hexagonal GaN, Va_{N}-Sc_{Ga} complex, charge +2, spin 1/2, about Cs symmetry, nucleus: Ga with 4 N at 1.92 to 2.00 Å, 6.04 Å from the atom with the most spin, mean of 2 alike; PBEsol on HSE06 geometries; ⁶⁹Ga quadrupole coupling constant 17.4 MHz; N↑ − N↓ in the atom's Voronoi cell 0.004 electrons
β-Ga2O3 (C2/m), In on Ga's site next to Zn on Ga's site, charge 0, spin 1/2, on the Ga site with 4 O at a mean 1.84 Å and the Ga site with 6 O at a mean 2.00 Å, about Cs symmetry, nucleus: Ga with 4 O at 1.83 to 1.87 Å, 4.44 Å from the atom with the most spin, mean of 2 alike; r²SCAN on HSE06 geometries (remark: the sign means little, as η is near 1); ⁶⁹Ga quadrupole coupling constant -14.5 MHz